Simulation summary

When the D023 ZrAl3(100) surface in I4/mmm (film 10.0 angstroms in thickness) is calculated with EAM (force field), the surface formation energy is 1.03 J/m².

When the (001) surface of GeSiO4 in P21/c (4.7 Å film) is calculated with SCAN (remark: doubtful: it includes the strain energy of another functional's geometry), the surface formation energy is 1.88 J/m².

When the GaAl2Sb3(010) surface in Imm2 (film 19.6 angstroms in thickness) is calculated with GGA-PBEsol, the surface formation energy is 0.66 J/m².

We ran r2SCAN+D4 on the Cd2SSe(100) surface in P4/nmm (film 10.0 angstroms in thickness) (remark: doubtful: it includes the strain energy of another functional's geometry) and found that its surface formation energy is 0.79 J/m².

When the Zr2Ni2In(100) surface in P4/mbm (film 10.8 angstroms in thickness) is calculated with SevenNet-l3i5 (machine-learned potential), the surface formation energy is 1.46 J/m².

We ran LDA on the TiRuO4(100) surface in P-421m (film 9.3 angstroms in thickness) (remark: doubtful: it includes the strain energy of another functional's geometry) and found that its surface formation energy is 1.71 J/m².

When the LiNiO2(100) surface in C2/m (film 4.7 angstroms in thickness) is calculated with PET-OMat-S (machine-learned potential), the surface formation energy is 1.12 J/m².

We ran GGA-PBE on the B20 NiSi(001) surface in P213 (film 8.9 angstroms in thickness) (remark: doubtful: it includes the strain energy of another functional's geometry) and found that its surface formation energy is 0.74 J/m².

We ran GGA-PBE on the HfAuGa(11-20) surface in P-6m2 (film 6.7 angstroms in thickness) and found that its surface formation energy is 1.47 J/m².

When the columbite-type SnO2(001) surface (film 7.9 angstroms in thickness) is calculated with GGA-PBE, the surface formation energy is 1.36 J/m².

When a (10-10)-oriented surface of sudburyite (PdSb) in P63/mmc (film 10.5 angstroms in thickness) is calculated with PET-OMat-S (machine-learned potential), the surface formation energy is 0.55 J/m².

When the B2NP(11-20) surface in R3m (film 7.3 angstroms in thickness) is calculated with GGA-PBEsol (remark: doubtful: it includes the strain energy of another functional's geometry), the surface formation energy is 0.76 J/m².

When the HfCoNiSi2(100) surface in I-4m2 (film 7.5 angstroms in thickness) is calculated with RPBE (remark: doubtful: it includes the strain energy of another functional's geometry), the surface formation energy is 2.31 J/m².

We ran CHGNet 0.3.0 (machine-learned potential) on the fcc La(001) surface (film 20.4 angstroms in thickness) and found that its surface formation energy is 0.54 J/m².

We ran SevenNet-l3i5 (machine-learned potential) on the ScInAl2O6(10-10) surface in P-3m1 (film 8.4 angstroms in thickness) and found that its surface formation energy is 0.98 J/m².

We ran rSCAN on the CaC2(001) surface in Cmcm (film 11.9 angstroms in thickness) (remark: doubtful: it includes the strain energy of another functional's geometry) and found that its surface formation energy is 1.04 J/m².